{"formula": "Al5P2As3", "sg": "I-4m2", "case": "(100) surface, 7.9 Å film", "xc": "PBEsol", "surface energy σ [J m-2]": 0.86}
{"formula": "As2S3", "case": "sheet", "xc": "WC", "valence band maximum below the vacuum level [eV]": 6.00}
{"formula": "hexagonal In1 Ni4 Sb1", "sg": "P-6m2, no. 187", "case": "(11-20) face, film thickness 4.2 Å", "xc": "LDA", "WF [eV]": 4.79}
{"formula": "orthorhombic antimony sulfobromide", "sg": "Pnma, no. 62", "case": "neutral S on the Br site (SBr), 24 atoms/cell", "xc": "PBE+D3(BJ)", "net μ_spin per cell [Bohr magnetons]": 0.999, "max. atomic spin moment ms [Bohr magnetons]": 0.220}
{"formula": "NaMo3Se3", "sg": "P63/m", "case": "(0001) surface, 11.3 Å film", "xc": "PBEsol", "remark": "doubtful: it includes the strain energy of another functional's geometry", "surface energy σ [J m-2]": 1.02}
{"formula": "tetragonal Ba1 Bi1 Ca2 N1", "sg": "P4/mmm, no. 123", "xc": "PBE+D4", "remark": "doubtful: the cell and its end members may not have kept one structure", "mixing energy relative to Ba3NBi and Ca3NBi in the Pm-3m structure [meV/atom]": 89.54}
{"formula": "trigonal Hf1 S2 Se2 Zr1", "sg": "P3m1, no. 156", "case": "In replacing Hf (InHf), doped with 25% indium and biaxially strained by +2.4% in the (0001) plane", "xc": "optB88-vdW", "remark": "doubtful", "net μ_spin per cell [Bohr magnetons]": 0.199, "max. atomic spin moment ms [Bohr magnetons]": 0.030}
{"formula": "rhombohedral C2 Nb1 Sc1", "sg": "R-3m, no. 166", "case": "(10-10) face, film thickness 3.7 Å", "xc": "PBEsol", "surface energy σ [J m-2]": 2.92}
{"formula": "zinc-blende GaAs", "sg": "F-43m", "xc": "PBE", "incompressibility [GPa]": 61, "experiment": "bulk modulus 75.3 GPa (zincblende)"}
{"formula": "orthorhombic Nb1 W1", "sg": "Cmmm, no. 65", "case": "(010) face, film thickness 4.6 Å", "xc": "PBE", "surface energy σ [J m-2]": 2.65}
{"formula": "MnCoNi2", "sg": "Pmmm", "xc": "MEAM (force field)", "remark": "not the ground state", "VRH shear modulus G [GPa]": 72.24, "VRH-averaged elastic modulus E [GPa]": 191.4, "ν_VRH": 0.325, "vL (polycrystal) [km s⁻¹]": 5.726, "transverse sound velocity vt of the polycrystalline aggregate [km s⁻¹]": 2.918, "Debye temperature from elastic wave velocities [K]": 433.6}
{"formula": "monoclinic Al1 N6 Sc5", "sg": "P2/m, no. 10", "case": "O replacing N (ON) (site 2 of 4), 1 out of 12", "xc": "r2SCAN", "lattice constant a [Å]": 5.440, "unit cell dimension b [Å]": 3.134, "cell parameter along the c axis [Å]": 7.679, "average nearest-neighbor distance at the 6-coordinate dopant site [Å]": 2.262, "change in average atomic volume [%]": -0.507}